DFT results

Crystal  Case  Theory  Remark  ΔE_B(Sn 3d) relative to Sn_Hf (q = 0) [eV]
monoclinic hafnium oxide  defect pair of Sn substituting for Hf and Sc substituting for Hf (Sn_Hf–Sc_Hf), charge -1, atom: Sn with 7 O at 2.03 to 2.41 Å, part of the defect  PBEsol ΔSCF on r²SCAN geometries  such values missed their lab check, which had only other elements  -0.19